Computed values

rutile SnO2 (P42/mnm), V on Sn's site, charge +1
functional: HSE06
remark: rough, as an atom is too loosely held to be harmonic
on-site force constant of V (softest direction): 15.0 eV/Å²
on-site force constant of V (intermediate direction): 15.3 eV/Å²
on-site force constant of V (stiffest direction): 25.7 eV/Å²

V-substituted 2H-WS2 (P63/mmc, 12.5% of the W sublattice, 2.3×10²¹ dopants/cm³), layered bulk, neutral dopants in a periodic supercell, undoped r2SCAN+rVV10 lattice parameters, without SOC
functional: LAK on r2SCAN+rVV10 geometries
remark: the same calculation in HSE06 missed its lab check
optical effective mass along c (undoped host with as many holes in rigid bands): 1.09 m_e
optical effective mass perpendicular to c (undoped host with as many holes in rigid bands): 0.764 m_e